First-principles data

[HISS] diamond cubic Si (Fd3̄m), Au substitutional, net magnetization 2 μB (q = +1), 1 μB (q = 0) (remark: the spin is unsure; such values missed their lab check): full width at half maximum of the emission band at 0 K for electron capture at charge +1 = 0.07 eV, PL FWHM (0 K, hole capture, initial charge 0) = 0.12 eV
[DFT-HSE06] monoclinic HfO₂ (P2₁/c), Se substituting for O, 4-fold Hf-coordinated O site, mean distance 2.20 Å, total magnetic moment 0 μB for q = +4 and 1 μB for q = +3, metastable configuration for q = +3 (remark: it has rearranged away from the named sites; one charge is never the lowest (negative U); such values missed their lab check): full width at half maximum of the emission band at 0 K for electron capture at charge +4 = 0.57 eV
[HISS] 4H-SiC, pair made of Cl substituting for C and a missing C atom, at two h-type C lattice sites, spin moment 1 μB in the +2 charge state and 0 μB in the +1 charge state, the +2 state being metastable rather than the lowest-energy form (remark: such values missed their lab check): full width at half maximum of the emission band at 0 K for electron capture at charge +2 = 0.41 eV, PL FWHM (0 K, hole capture, initial charge +1) = 0.39 eV
[HISS] wurtzite GaN (P6₃mc), pair made of Mn substituting for Ga and a missing Ga atom, net magnetization 3 μB (q = -2), 4 μB (q = -3) (remark: a lower electronic state was found; such values missed their lab check): full width at half maximum of the emission band at 0 K for electron capture at charge -2 = 0.45 eV, PL FWHM (0 K, hole capture, initial charge -3) = 0.44 eV
[HISS] beta-Si₃N₄ (P6₃/m), Ag substituting for Si, net magnetization 4 μB (q = +1), 3 μB (q = 0) (remark: the spin is unsure; such values missed their lab check): full width at half maximum of the emission band at 0 K for electron capture at charge +1 = 0.49 eV
[DD-r2SCAN] low quartz (SiO₂), Os substituting for Si, spin-polarized, total moment 2 μB at charge state 0 and 3 μB at charge state -1, not the lowest-energy structure but a metastable one at charge state 0 (remark: a lower electronic state was found; such values missed their lab check): full width at half maximum of the emission band at 0 K for electron capture at charge 0 = 0.65 eV, PL FWHM (0 K, hole capture, initial charge -1) = 0.64 eV
[DD-r2SCAN] β-Ga2O3 (C2/m), As on O's site, on the O site with 3 Ga neighbours at a mean 1.91 Å, net spin 1 μB at charge 0 and 0 μB at charge -1 (remark: one charge is never the lowest (negative U); such values missed their lab check): full width at half maximum of the emission band at 0 K for electron capture at charge 0 = 0.49 eV
[DFT-HSE06] zinc-blende Si₀.₅Ge₀.₅, Se substituting for Si, chemically ordered alloy, total spin moment of 0 μ_B in the +2 charge state and 1 μ_B in the +1 charge state (remark: such values missed their lab check): full width at half maximum of the emission band at 0 K for electron capture at charge +2 = 0.07 eV, PL FWHM (0 K, hole capture, initial charge +1) = 0.07 eV